Calculations on rhombohedral Ba4La3YTe8 (space group R-3m) with DFT-PBEsol yield an electronic density of states near the Fermi level (within about 0.4 eV) of 0.512 states/eV per atom.

With DFT-HSE06, we obtain for hexagonal NbC (niobium carbide) (space group P-6m2) an electronic density of states near the Fermi level (within about 0.4 eV) of 0.616 states/eV per atom.

With HISS, we obtain for Co2Cu5 (space group Immm) an electronic density of states near the Fermi level (within about 0.4 eV) of 0.224 states/eV per atom, a spin polarization near the Fermi level of -10.69 % and a largest atomic spin magnetic moment of 1.931 μB.

With DFT-r2SCAN, we obtain for monoclinic Ti8PdSi2Sb4 (space group C2) an electronic density of states near the Fermi level (within about 0.4 eV) of 0.833 states/eV per atom.

Calculations on a neutral vacant Co site (VCo) (next to 3 Co and 7 Zn) in monoclinic CaCo5Zn7 (space group C2) (supercell size: 26 atoms) with DFT-HSE06 yield an electronic density of states near the Fermi level (within about 0.4 eV) of 0.262 states/eV per atom, a spin polarization near the Fermi level of 10.16 %, a net magnetic moment of the simulation cell (spin only) of 14.87 μB and a largest atomic spin magnetic moment of 2.092 μB.

With DFT-r2SCAN, we obtain for a neutral vacant Mo site (VMo) (next to 2 Mo and 6 W) in cubic W3Mo5 (space group Im-3m) (supercell size: 32 atoms) an electronic density of states near the Fermi level (within about 0.4 eV) of 0.501 states/eV per atom.

Calculations on a neutral Cu vacancy (site 2 of 4) in AuCu7Sn8 (space group P-3m1) (48-atom cell) with DFT-PBEsol yield an electronic density of states near the Fermi level (within about 0.4 eV) of 0.340 states/eV per atom.

With r2SCAN+SOC, we obtain for Re substituting for Ag in PtAg3 (space group Pm-3m) (1 in 24) an electronic density of states near the Fermi level (within about 0.4 eV) of 0.367 states/eV per atom.

With DFT-r2SCAN, we obtain for Hf4MoGe3 (space group I4/mcm) an electronic density of states near the Fermi level (within about 0.4 eV) of 0.481 states/eV per atom.

With DFT-r2SCAN, we obtain for orthorhombic CaAu2Al (space group Pnma) an electronic density of states near the Fermi level (within about 0.4 eV) of 0.325 states/eV per atom.

With DFT-r2SCAN, we obtain for a neutral C vacancy (next to 3 Hf and 3 Ti) in TiHf2C2N (space group P3m1) (24-atom cell) an electronic density of states near the Fermi level (within about 0.4 eV) of 0.256 states/eV per atom.

With HSE06+D3(BJ), we obtain for a neutral S vacancy (site 1 of 7) in NbW3S7Te (space group P3m1) (36-atom cell) an electronic density of states near the Fermi level (within about 0.4 eV) of 0.192 states/eV per atom.